First-principles data

YRhPtSi2 [I-4m2, no. 119], neutral Rh on the Pt site (Rh_{Pt}), 25-atom simulation cell by r2SCAN+D3(BJ) -> density of states N(E) averaged over approximately EF ± 0.4 eV 0.458 states/eV per atom
Hf6VAs2 [P31m], Nb substituting for Hf (12-fold site), 1 in 18 by r2SCAN+SOC -> density of states N(E) averaged over approximately EF ± 0.4 eV 0.692 states/eV per atom
La3Rh2In3 [P31m, no. 157] by DFT-r2SCAN -> density of states N(E) averaged over approximately EF ± 0.4 eV 0.712 states/eV per atom
YFe4Ni8 [C2/m] by DFT-r2SCAN -> density of states N(E) averaged over approximately EF ± 0.4 eV 0.788 states/eV per atom, near-EF spin polarization -57.86 %, highest spin moment of any atom 2.900 Bohr magnetons
Cu3Au-type TiIr3, Nb replacing Ti (Nb_{Ti}), 1 out of 8 by rMS-RPBEl -> density of states N(E) averaged over approximately EF ± 0.4 eV 0.659 states/eV per atom
Co2ZrTi2Ge4 [C2/m, no. 12] by mBEEF -> density of states N(E) averaged over approximately EF ± 0.4 eV 0.620 states/eV per atom
Mg14GaSn [P4/mmm, no. 123], neutral Mg vacancy (V_{Mg}) (site 1 of 5), 32-atom simulation cell by r2SCAN-L -> density of states N(E) averaged over approximately EF ± 0.4 eV 0.394 states/eV per atom
Mg2Ir3Zn6 [C2/m, no. 12], neutral Ir vacancy (V_{Ir}) (next to 1 Ir, 3 Mg and 8 Zn), 33-atom simulation cell by DFT-PBEsol -> density of states N(E) averaged over approximately EF ± 0.4 eV 0.375 states/eV per atom
Ta8RuAlC6 [P-6m2, no. 187] by DFT (LDA) -> density of states N(E) averaged over approximately EF ± 0.4 eV 0.346 states/eV per atom
Ca2Pt3AlSi4 [C222] by DFT-r2SCAN -> density of states N(E) averaged over approximately EF ± 0.4 eV 0.333 states/eV per atom
Ni5Cu2 [C2/m, no. 12] by v2-sregTM -> density of states N(E) averaged over approximately EF ± 0.4 eV 1.120 states/eV per atom, near-EF spin polarization -59.67 %, highest spin moment of any atom 0.609 Bohr magnetons
ReAu5 [Amm2, no. 38] by DFT-PBEsol -> density of states N(E) averaged over approximately EF ± 0.4 eV 0.749 states/eV per atom, near-EF spin polarization 3.07 %, highest spin moment of any atom 0.531 Bohr magnetons